Compound & Symmetry & System & Theory & Net moment [μB per atom] \\
\hline
MnRh2Ga & Fm-3m & two-up, two-down spin sequence & r2SCAN & 0.00 \\
La2CrIr3P4 & P-4m2 & - & LDA & 0.24 \\